r2SCAN+D3(BJ) predicts that SiCl2F3I in #64 (at a pressure of 1 GPa) has a hole conductivity effective mass (directional harmonic mean) of 1.233 m0.

PBEsol+U gives ZnBa3P2O in #123 a hole conductivity effective mass (directional harmonic mean) of 0.315 m0.

optB88-vdW gives ordered Ca0.5Ba0.5TiO3 in #99 a hole conductivity effective mass (directional harmonic mean) of 1.408 m0.

MVS gives SnInAlMgO6 in #146 (remark: doubtful) a hole conductivity effective mass (directional harmonic mean) of 1.773 m0.